With PBEsol, we obtain for TiSiO4 (space group I-4m2) a lowest optical phonon at the zone centre (negative if imaginary) of 248.1 cm⁻¹, a mean electronic relative permittivity of 5.022, a long-wavelength refractive index (mean over directions) of 2.241 and a birefringence (extraordinary less ordinary index) of 0.067.
With LDA, we obtain for Te (tellurium) (space group R-3) (at 1.5 GPa) a lowest optical phonon at the zone centre (negative if imaginary) of 66.43 cm⁻¹.
Calculations on Ba3Ca2As4 (space group C2/m) with PBEsol yield a lowest optical phonon at the zone centre (negative if imaginary) of 30.31 cm⁻¹.
With r²SCAN, we obtain for CuAgCoBr4 (space group I-4) (+3% uniaxial strain along [110], other dimensions held) a lowest optical phonon at the zone centre (negative if imaginary) of 34.40 cm⁻¹.
With PET-OMat-S (machine-learned potential), we obtain for Nb2Cr3Mo (space group R-3m) (+1% biaxial strain in the (0001) plane) a lowest optical phonon at the zone centre (negative if imaginary) of 153.0 cm⁻¹.
With PBEsol, we obtain for Ga3AlPSb3 (space group Cm) a lowest optical phonon at the zone centre (negative if imaginary) of 45.34 cm⁻¹.
With r²SCAN, we obtain for SiGe7 (space group P-4m2) (-3% uniaxial strain along [110]) a lowest optical phonon at the zone centre (negative if imaginary) of 73.96 cm⁻¹.
With PBEsol, we obtain for ZnSnF6 (zinc hexafluorostannate) (space group R-3) (-1.5% biaxial strain in the (0001) plane) a lowest optical phonon at the zone centre (negative if imaginary) of 113.0 cm⁻¹, a mean electronic relative permittivity of 2.423, a long-wavelength refractive index (mean over directions) of 1.557 and a birefringence (extraordinary less ordinary index) of 0.018.
With PBEsol, we obtain for PbSnS2 (space group C2/m) a lowest optical phonon at the zone centre (negative if imaginary) of 38.31 cm⁻¹.
Calculations on Ag4Zn2InGa (space group Cmmm) (-0.75% uniaxial strain along [001]) with HSE06 yield a lowest optical phonon at the zone centre (negative if imaginary) of 33.98 cm⁻¹.
With PBEsol, we obtain for PdAuAgGa (space group I-4m2) a lowest optical phonon at the zone centre (negative if imaginary) of 75.39 cm⁻¹.
Calculations on LaY2In (space group Pmm2) with r²SCAN yield a lowest optical phonon at the zone centre (negative if imaginary) of 70.13 cm⁻¹.
With HSE06, we obtain for Lu2CrAuC (space group P4/mmm) (at 4 GPa) a lowest optical phonon at the zone centre (negative if imaginary) of 59.19 cm⁻¹.
With r²SCAN, we obtain for InGaZnO4 (IGZO) (space group R3m) (-1.5% uniaxial strain along [1-100]) a lowest optical phonon at the zone centre (negative if imaginary) of 88.60 cm⁻¹, a mean electronic relative permittivity of 4.072 and a long-wavelength refractive index (mean over directions) of 2.018. In the lab, unstrained InGaZnO4 (phase not stated) shows an electronic permittivity of 3.6.
With Stillinger-Weber (force field), we obtain for Cd4HgZnTe6 (space group P3m1) a lowest optical phonon at the zone centre (negative if imaginary) of 22.27 cm⁻¹.
With PBEsol, we obtain for FrAgHgS2 (space group I-4m2) a lowest optical phonon at the zone centre (negative if imaginary) of 23.00 cm⁻¹.